[r²SCAN] absorbed moisture (a single H2O, molecular or as two -OH groups) in low-density amorphous InGaZnO4 at 5.53 g/cc, charge 0, as two hydroxyls, with O bonded to In at 2.14 Å, In at 2.21 Å, In at 2.26 Å, and O bonded to In at 2.14 Å, In at 2.20 Å (remark: a learned potential made the glass): highest harmonic wavenumber of the defect's atoms, with the host held = 3718 cm-1, mean Bader charge of that O = -1.29 e